Compound; Symmetry; System; Method; Remark; Result
BaRh3Ge2; P6/mmm; La substituting for Ba, 1 in 6; r2SCAN; -; ΔE_sub -1.1 eV
Cs2PdTe2; Immm, orthorhombic; -; r2SCAN; -; E_form -1.0 eV/atom
BaAg4Zn; P-6m2; -; PBEsol; -; bulk modulus 70 GPa
PdNb2S6; C2/m; -; PET-OMat-S (machine-learned potential); doubtful: it includes the strain energy of another functional's geometry; E_form -0.8 eV/atom
Ga2Al6N7P; P3m1, trigonal; Hg(Al) (site 6 of 6), on 1 of 18 sublattice sites; r2SCAN; -; "lattice constant a 3.209 angstrom; lattice constant c 20.99 angstrom; mean dopant–neighbour distance over the 4 closest atoms 2.269 angstrom; relative variation of the volume per atom 1.293 %"
Mn2Ge (10-10) surface; P6_3/mmc, hexagonal; t_film = 10.7 Å; PBEsol+DMFT; -; "maximum PM-phase persistent d-shell moment 3.549 μB; maximum equal-time d-shell moment 3.693 μB"
V5Mo; C2/m; (010) surface, 8.5 Å film; r2SCAN; -; DOS within ~0.2 eV of E_F 1.262 states/eV per atom
RbK4F5; C2/m; (100) surface, 11.0 Å film; HISS; -; EA 1.0 eV